| Compound | Case | Theory | Number of tail bonds in the gauche conformation [per cell] | Average number of bonds to the surface [per molecule] | Average O(molecule)–Al(surface) bond distance [Å] |
|---|---|---|---|---|---|
| pristine Al(111) | ordered monolayer of the phosphonic acid C12H27O3P (R-PO(OH)2 → RPO3* + H2, R = dodecyl), 1-molecule cell, 3.63 molecules/nm² | rev-vdW-DF2 | 0 | 3 | 1.85 |